| Crystal | Symmetry | Functional | Average Cl-site bond length (first coordination sphere) [angstrom] |
|---|---|---|---|
| SiCl<sub>3</sub> | C2/m, monoclinic | r²SCAN+D3(BJ) | 2.030 |
| Au<sub>4</sub>N<sub>3</sub>Cl<sub>3</sub> | C2, monoclinic | DFT-PBE | 2.601 |